Computed values

Task: estimate the ωB97M-V/SMD//B3LYP-D4 result for the acidic hydrolysis of Si(CH3)3-OSi(CH3)3 at the Si-O bond by H3O⁺ in aqueous solution (3 further explicit waters, etchant at 1 mol/L, direct path with no adduct) (remark: this method missed its lab check; a structure keeps a stray imaginary mode; probably too high, as the hydronium must stay beside the bond).
Answer: ΔE‡_elec(gas) contribution to ΔG‡ (25 °C) -7.8 kJ/mol, continuum solvation term of the activation Gibbs energy ΔG‡ at 25 °C 35.6 kJ/mol, zero-point vibrational energy (ZPVE) contribution to the Gibbs energy of activation at 25 °C 6.8 kJ/mol, finite-temperature enthalpy correction to the Gibbs free energy barrier (without ZPVE) at 25 °C 3.7 kJ/mol and −TΔS‡ at 25 °C 45.3 kJ/mol

Q: What does LAK on r²SCAN geometries give for an O atom (bonded to 2 Ga and 1 Zn; 3.50 Å from the defect) at an O vacancy holding two H (charge 0; as two H on metals; the missing O was bonded to 3 In and 1 Ga; nearest metals Ga at 1.9 Å, In at 2.3 Å, In at 2.4 Å, In at 2.8 Å and In at 3.6 Å) in underdense amorphous InGaZnO4 of density 5.53 g/cm³ (remark: such values missed their lab check; a learned potential made the glass; includes a lasting rearrangement of the glass)?
A: The ¹⁷O quadrupole coupling C_Q (eQV_zz/h) is 4.52 MHz.

Q: What does r²SCAN-D4/SMD//B3LYP-D4 give for the wet-etch step in which aqueous H2F3⁻ breaks the Si-H bond of the silicon model cluster Si(SiH3)3-H (3 further explicit waters, etchant at 1 mol/L, associative path) (remark: this method missed its lab check; the change with temperature is unreliable)?
A: The log10 of the pseudo-first-order Eyring rate constant per bond in s⁻¹ at 80 °C and 1 mol/L etchant is 0.5.

Q: What does HSE06-D3(BJ)//r²SCAN+rVV10 give for the reaction C5H15N2OSi* + H* → C5H16N2OSi at a full inhibitor layer of tris(dimethylamino)(methyl)silane (bound by SiMe(NMe2)3 + H* → SiC5H15N2* + C2H7N; 1.8 per nm²) on OH-terminated amorphous Al2O3 (7.2 OH nm⁻²) (1.11 nm² cell) (remark: r2SCAN+rVV10 missed its lab check on layers' densities and losses; one patch of a glass that a learned potential made; the slab has a lower form)?
A: The activation energy (E_act) is 0.77 eV, the ΔE_rxn to the adsorbed products is 0.69 eV, the reaction energy including product desorption is 2.04 eV and the E_des of the gaseous product is 1.35 eV.

Task: estimate the ωB97X-D3(BJ) result for gaseous SiH2(OMe)⁺ (singlet, cation of: dihydrido(methoxo)silicon).
Answer: distance from central Si to ligand H 1.468 Å, Si–O distance 1.555 Å, H–Si–H interatomic angle 124 degrees, minimum H-Si-O angle 116 degrees and largest hydrogen–silicon–oxygen bond angle 120 degrees

Q: What does rev-vdW-DF2 give for cyclo-C(CHCH2)CHCH(O)CHCHCH adsorbed on Mo(111) (remark: this method missed its lab check)?
A: The E_f [CH4(g)/H2O(g)/H2(g) reference] is 5.61 eV.

Q: What does PBEsol ΔSCF on r²SCAN+rVV10 geometries give for an O atom (in C6H5CoO; bonded to C, and to 2 W of the surface) of reacted CoCp(CO)2 (split into C6H5CoO (on W) and CO (on W)) on clean W(110) surface (coverage 0.88 per nm²) (remark: not checked against measurements; other products may be lower)?
A: The core-level O 1s binding-energy shift (relative to O bonded to C in gaseous CoCp(CO)2, after adding the adsorbate-free surface's work function) is -2.72 eV.

Task: estimate the r²SCAN+rVV10 result for the C interstitial in 1T-hafnium disulphide (remark: this charge state isn't settled).
Answer: distance between C and its nearest neighbor S in the 0 charge state 1.62 Å

Q: What does ωB97X-D3(BJ) give for gaseous MoCl(CO)3⁺ (triplet, cation of: tricarbonylchloromolybdenum)?
A: The lowest Hirshfeld ligand spin population ρs(CO) is 0.11 and the max Hirshfeld ρ_spin on one CO ligand is 0.20.

Q: What does r²SCAN+rVV10 give for zinc- and titanium-codoped wurtzite AlN, with 8.33% and 8.33% of cation sites occupied, respectively ((0001) film at -3% biaxial strain, one quasi-random Al40Zn4Ti4N48 cell) (remark: this method missed its lab check)?
A: The ion-clamped dielectric constant perpendicular to c is 4.66 and the electronic dielectric constant along [0001] is 5.10.

Task: estimate the PBEsol on HSE06 geometries result for Cl on C's site next to interstitial H in 4H-SiC (P63mc) (4H polytype, charge +1, spin 1/2, on the quasi-cubic site of C, about C1 symmetry, nucleus: Cl with 4 Si at 2.21 to 2.51 Å, part of the defect, 2.51 Å from the atom with the most spin) (remark: the isotropic part lacks core polarization; in a test radical the isotropic part was over 25% off the all-electron value).
Answer: ³⁵Cl isotropic HFCC 83.8 MHz and anisotropic HFCC b for ³⁵Cl (A∥ = a_iso + 2b) 1.90 MHz

Task: estimate the B2GP-PLYP-D3(BJ)//ωB97X-D3(BJ) result for the gas-phase electron-impact dissociative ionization e + CHF=CH → H⁺ + C2HF + 2e (parent molecule: 2-fluorovinyl radical) (remark: not checked against measurements).
Answer: reaction threshold energy from thermochemistry at 0 K 15.56 eV

Task: estimate the DFT-HSE06 result for the vacancy–vacancy complex (Vac_Si–Vac_Si) in silicon (charge +1, spin 1/2, about C2h symmetry, nucleus: Si with 3 Si at 2.36 to 2.44 Å, 3.7 Å from the atom with the most spin, mean of 4 alike) (remark: the ground state is unsure; not the lowest state that a search found; the isotropic part lacks core polarization).
Answer: weakest principal silicon-29 hyperfine coupling -23.1 MHz, ²⁹Si principal hyperfine coupling constant (intermediate in magnitude) -26.2 MHz and ²⁹Si principal hyperfine coupling constant of largest magnitude -27.8 MHz

Q: What does ωB97M-V//ωB97X-D3(BJ) give for SiCl3I⁺ → Cl⁺ + SiCl2I in the gas phase (remark: not checked against measurements)?
A: The fragmentation energy at 0 K is 7.88 eV.

Task: estimate the r²SCAN+rVV10 result for ZrCp(NMe2)3 adsorbed on Ru(0001), with a full layer of H in fcc hollows (coverage 0.99 per nm², reacted: ZrC11H24N3 (with H from the surface, unbound)) (remark: not checked against measurements; other products may be lower).
Answer: reactive chemisorption energy, gas-phase reference (negative = exothermic) -1.54 eV

Task: estimate the r²SCAN+rVV10 result for gallium- and gadolinium-codoped wurtzite AlN, with 16.7% and 16.7% of cation sites occupied, respectively (stress-free, one quasi-random Al32Ga8Gd8N48 cell, single domain) (remark: not checked against measurements).
Answer: e33 1.49 C/m2, e31 -0.60 C/m2, e15 -0.40 C/m2 and e31,f -1.15 C/m2